Simulation summary

Ca$_2$Sc$_2$AlZn$_7$ in Pm, long dopant–dopant distance; r²SCAN (remark: doubtful); pairwise interaction energy ΔE$_{int}$ (positive = repulsive): -0.011 eV
Sc3Ru3ZnGa8 in R3m, close pair; r²SCAN (remark: doubtful: the reference from which the result counts may be unsound); pairwise interaction energy ΔE$_{int}$ (positive = repulsive): 0.059 eV
Pb$_4$Hf$_2$Ti$_2$SeO$_{11}$ in P1, long dopant–dopant distance; HSE (remark: doubtful: the reference from which the result counts may be unsound); pairwise interaction energy ΔE$_{int}$ (positive = repulsive): 0.383 eV
Mg$_3$Nb$_2$O$_7$F in Cm, pair arrangement: intermediate; GGA-PBEsol (remark: doubtful: the cells may differ in a second way, such as a distortion that only some of them made, so their differences needn't come from the stated change); pairwise interaction energy ΔE$_{int}$ (positive = repulsive): -2.378 eV
Al2Fe25 in R-3m, far pair; LDA (remark: doubtful: it includes the strain energy of another functional's geometry); pairwise interaction energy ΔE$_{int}$ (positive = repulsive): -11.28 eV
In$_2$Al$_6$SnSb$_7$ in Imm2, pair arrangement: intermediate; GGA-PBEsol (remark: doubtful: the reference from which the result counts may be unsound); pairwise interaction energy ΔE$_{int}$ (positive = repulsive): -0.152 eV
In4Al4S7I in P1, middle pair; PET-MAD-S 1.6 (machine-learned potential); pairwise interaction energy ΔE$_{int}$ (positive = repulsive): 0.527 eV
Ta6GeSe11 in P3, far pair; MACE-MPA-0 (machine-learned potential) (remark: doubtful: it includes the strain energy of another functional's geometry); pairwise interaction energy ΔE$_{int}$ (positive = repulsive): -1.210 eV